{"formula": "α-alumina", "sg": "R3̄c, rhombohedral", "case": "C_Al, defect charge 0, electron spin 1/2, point symmetry ~C3", "xc": "DD-PBE0 on HSE06 geometries", "total spin population on the Al atoms [electrons]": 0.04, "total spin population on the C atoms [electrons]": 0.72, "total spin population on the O atoms [electrons]": 0.24}
{"formula": "wurtzite aluminum nitride", "sg": "P6₃mc, hexagonal", "case": "Nᵢ, defect charge +2, electron spin 1/2, point symmetry ~C1", "xc": "r2SCAN on HSE06 geometries", "total spin population on the Al atoms [electrons]": 0.08, "total spin population on the N atoms [electrons]": 0.92}